HISS+SOC run on WN (space group P63mc) finished: average DOS within approximately ±0.4 eV of the Fermi level = 0.240 states/eV per atom
GGA-PBEsol run on orthorhombic intermetallic MgCd3In2Bi2 (space group Fmmm, No. 69) finished: average DOS within approximately ±0.4 eV of the Fermi level = 0.428 states/eV per atom, max. Γ phonon freq. (computed cell) = 178.6 cm^-1
r2SCAN+SOC run on orthorhombic intermetallic Ta5VPd4 (space group Cmmm, No. 65) finished: average DOS within approximately ±0.4 eV of the Fermi level = 0.746 states/eV per atom, formation energy referenced to the I4/mmm phases of Ta3Pd2 and V3Pd2 = 1.183 meV per atom
r2SCAN meta-GGA run on monoclinic As6Ge3MgZn2 (space group C2, No. 5), in the Zn2CdGe3As6 lattice finished: average DOS within approximately ±0.4 eV of the Fermi level = 0.090 states/eV per atom
AM05+U+SOC run on tetragonal barium manganese bismuth oxide BaMn2Bi2O (space group P4/mmm, No. 123) finished: average DOS within approximately ±0.4 eV of the Fermi level = 0.447 states/eV per atom, maximum spin magnetic moment on a single atom = 4.172 μ_B, maximum on-site orbital magnetic moment (absolute value) = 0.011 μ_B
optB86b-vdW run on orthorhombic strontium copper oxide SrCu2O3 (space group Pmmn, No. 59), uniaxially strained by -1% along [001] finished: average DOS within approximately ±0.4 eV of the Fermi level = 0.302 states/eV per atom
HSE06 hybrid DFT run on orthorhombic intermetallic Ag2Cu2Al5In3 (space group Fmm2, No. 42) finished: average DOS within approximately ±0.4 eV of the Fermi level = 0.272 states/eV per atom, max. Γ phonon freq. (computed cell) = 267.5 cm^-1, formation energy referenced to the P4/mmm phases of AgCuIn4 and AgCuAl4 = 54.84 meV per atom
r2SCAN+D3(BJ)-ATM+SOC run on rhombohedral intermetallic MgScCu3Ag (space group R3m, No. 160) finished: average DOS within approximately ±0.4 eV of the Fermi level = 0.488 states/eV per atom, formation energy referenced to the F-43m phases of MgScCu4 and MgScAg4 = 35.93 meV per atom
GGA-PBEsol run on tetragonal intermetallic Hf8Ir2AgAu (space group I4/mmm, No. 139) finished: average DOS within approximately ±0.4 eV of the Fermi level = 0.597 states/eV per atom, Voigt–Reuss–Hill shear modulus = 60.21 GPa, isotropic Young's modulus in the Voigt–Reuss–Hill (VRH) scheme = 159.6 GPa, max. Γ phonon freq. (computed cell) = 176.0 cm^-1, formation energy referenced to the P4/mmm phases of Hf4IrAu and Hf4IrAg = -1.462 meV per atom, isotropic Poisson ratio (VRH) = 0.326
r2SCAN-L run on tetragonal intermetallic CaLaRu2Sn2 (space group P4mm, No. 99) finished: average DOS within approximately ±0.4 eV of the Fermi level = 0.575 states/eV per atom
rVV10 run on monoclinic Br3IOTlW (space group Cm, No. 8) finished: average DOS within approximately ±0.4 eV of the Fermi level = 0.590 states/eV per atom, Voigt–Reuss–Hill shear modulus = 19.09 GPa, isotropic Young's modulus in the Voigt–Reuss–Hill (VRH) scheme = 48.04 GPa, max. Γ phonon freq. (computed cell) = 458.1 cm^-1, formation energy referenced to the C2/m phases of WTlOBr4 and WTlOI4 = -0.425 meV per atom, isotropic Poisson ratio (VRH) = 0.258
GGA-PBEsol run on orthorhombic rhodium arsenide RhAs (space group Pnma, No. 62) finished: average DOS within approximately ±0.4 eV of the Fermi level = 0.473 states/eV per atom
rMS-RPBEl run on Ti6IrSb (space group Pm-3) finished: average DOS within approximately ±0.4 eV of the Fermi level = 1.215 states/eV per atom
HSE06 hybrid DFT run on monoclinic CSi3 (space group Cm, No. 8) finished: average DOS within approximately ±0.4 eV of the Fermi level = 0.049 states/eV per atom
rVV10 run on Hf4S5Te3 (space group Pm), +1.6% uniaxial strain along [100], other dimensions held finished: average DOS within approximately ±0.4 eV of the Fermi level = 0.171 states/eV per atom, energy difference ΔE with respect to the unstrained lattice = 2.146 meV per atom, stress along the uniaxial loading direction (positive for tension) = 1.608 GPa
r2SCAN+SOC run on orthorhombic intermetallic W3Rh5 (space group Amm2, No. 38) finished: average DOS within approximately ±0.4 eV of the Fermi level = 0.727 states/eV per atom
LDA (VWN) run on tetragonal intermetallic Mg2InBi (space group P4/mmm, No. 123) finished: average DOS within approximately ±0.4 eV of the Fermi level = 0.378 states/eV per atom
r2SCAN+SOC run on Ge3As4 (space group Fd-3m) finished: average DOS within approximately ±0.4 eV of the Fermi level = 0.523 states/eV per atom
rVV10 run on trigonal platinum titanium niobium sulfide PtTiNb2S8 (space group P3m1, No. 156), under biaxial strain of +2.4% in the (0001) plane, other dimensions fixed finished: average DOS within approximately ±0.4 eV of the Fermi level = 0.471 states/eV per atom, energy difference ΔE with respect to the unstrained lattice = 12.86 meV per atom, mean in-plane normal stress in the tension-positive convention = 4.052 GPa
HSE06 hybrid DFT run on Zr3Hf2NbN6 (space group P3m1) finished: average DOS within approximately ±0.4 eV of the Fermi level = 0.283 states/eV per atom
GGA-PBEsol run on tetragonal strontium lanthanum iron carbide Sr3LaFe4C4 (space group I4mm, No. 107) finished: average DOS within approximately ±0.4 eV of the Fermi level = 0.791 states/eV per atom, Voigt–Reuss–Hill shear modulus = 33.02 GPa, isotropic Young's modulus in the Voigt–Reuss–Hill (VRH) scheme = 84.24 GPa, C11 = 201.1 GPa, C12 = 12.30 GPa, C13 = 23.42 GPa
HSEsol run on TiMo2Al9 (space group Fmmm) finished: average DOS within approximately ±0.4 eV of the Fermi level = 0.257 states/eV per atom
DFT-LDA run on orthorhombic titanium vanadium iridium oxide TiVIr2O8 (space group Immm, No. 71) finished: average DOS within approximately ±0.4 eV of the Fermi level = 0.440 states/eV per atom, spin polarization near E_F = 17.34 %, maximum spin magnetic moment on a single atom = 0.506 μ_B
r2SCAN meta-GGA run on monoclinic As3B2In2Sb (space group Cm, No. 8) finished: average DOS within approximately ±0.4 eV of the Fermi level = 0.148 states/eV per atom